Calculated properties

compound, space group, system, theory, density of states N(E) averaged over approximately EF ± 0.4 eV [states/eV per atom], strain energy Es [meV/atom], shearing stress [GPa]
NbTa5Mo6, Immm, applied [001]–[010] shear of +3.6%, DFT (PBEsol), 0.705, 4.728, 2.567